First-principles data

Ga2PtSrSi (space group Imm2, no. 44) | r²SCAN | unscreened plasma energy of free electrons: 5.03 eV | least unscreened plasma energy over polarisations: 4.16 eV | lowest plasmon: 14.33 eV | sunlight absorbed by an opaque piece: 43 % | daylight through a 10 nm film: 22 % | width of hyperbolic range: 0.00 eV
EuOI (space group P4/nmm) | r2SCAN+rVV10 | unscreened plasma energy of free electrons: 1.08 eV | least unscreened plasma energy over polarisations: 0.61 eV | lowest plasmon: 15.50 eV | sunlight absorbed by an opaque piece: 86 % | daylight through a 10 nm film: 92 % | width of hyperbolic range: 0.00 eV